Calculated properties

A dilute Ge solute in fcc Ir (Fm-3m) was studied in DFT-r2SCAN (remark: it replaces Ir), where its solution energy relative to the elemental solute equals 0.44 eV, its enthalpy of solution at saturation equals 1.11 eV, its relaxation volume ΔV$_{rel}$ equals 0.2 Å³ per solute atom and its binding energy E$_b$ of the most strongly bound adjacent solute–vacancy pair equals 0.21 eV.